Simulation summary

MS2 predicts that Al4In2As5P (space group Cm) (remark: doubtful: it includes the strain energy of another functional's geometry) has a mixing energy relative to In₆As₅P and Al₆As₅P in the Cm structure of 4.578 meV/atom.